First-principles data

| Crystal | Symmetry | System | Method | Remark | Axial hyperfine parameter b for platinum-195 (defined by A∥ = a + 2b) [MHz] |
|---|---|---|---|---|---|
| magnesia | - | platinum-for-magnesium substitution (PtMg), charge -1, spin 1/2, about D4h symmetry, nucleus: Pt with 6 O at 2.24 to 2.45 Å, part of the defect and with the most spin | HSE06 | transition-metal guests' couplings missed their lab check; the orbital term is left out, and may be large | -293 |
| HfZrO4 | Pc | Pt on Hf's site, polar orthorhombic phase, Hf and Zr in alternate (001) planes, charge -3, spin 1/2, about C1 symmetry, nucleus: Pt with 3 O at 2.00 to 2.26 Å, 1 Zr at 2.77 Å and 1 Hf at 2.94 Å, part of the defect and with the most spin | HSE06 | transition-metal guests' couplings missed their lab check; this charge is never the stable one; the orbital term is left out, and may be large | -215 |
| aluminum nitride | - | platinum-for-aluminum substitution (PtAl), charge -2, spin 1/2, about C1 symmetry, nucleus: Pt with 3 N at 2.06 to 2.18 Å, part of the defect and with the most spin | DD-PBE0 on HSE06 geometries | transition-metal guests' couplings missed their lab check; the orbital term is left out, and may be large | -279 |
| rutile germania | - | platinum-for-germanium substitution (PtGe), charge +1, spin 1/2, about D2h symmetry, nucleus: Pt with 6 O at 1.91 to 1.95 Å, part of the defect and with the most spin | HSE06 | transition-metal guests' couplings missed their lab check; the orbital term is left out, and may be large | -203 |